compound  case  theory  remark  distance from the Ta atom to its nearest neighbour, Si (charge +1) [Å]
zincblende Ge₀.₅Si₀.₅  tantalum at an interstitial site  r2SCAN  this charge state isn't settled  2.43